| formula | space group | case | method | work function φ [eV] |
|---|---|---|---|---|
| Os1 Ta1 Ti4 | C2/m, #12 | (2 0 1) slab | r2SCAN | 3.73 |